First-principles data

Calculations on ordered Cd0.6Zn0.4O in R-3m, No. 166 with PBEsol yield an E_form of -1.1 eV per atom.
Calculations on ordered Ta0.375Nb0.625N in P3m1, No. 156 with PBEsol yield an E_form of -1.4 eV per atom.
Calculations on HfZrCrN3 in Imm2, No. 44 with r²SCAN (remark: doubtful: it includes the strain energy of another functional's geometry) yield an E_form of -1.4 eV per atom.
Calculations on TaNbO5 in Pmn21 with SCAN yield an E_form of -3.0 eV per atom.
With PBEsol, we obtain for AlScGaN3 in I4mm an E_form of -1.1 eV per atom.
With PBE, we obtain for Al3GaO6 in R3 an E_form of -2.7 eV per atom.
Calculations on ordered In0.75Al0.25As0.75Sb0.25 in R3m, No. 160 with PBE (remark: doubtful: it includes the strain energy of another functional's geometry) yield an E_form of -0.2 eV per atom.
Calculations on WMoSe4 in P-6m2 with PBE+D3(BJ) yield an E_form of -0.6 eV per atom.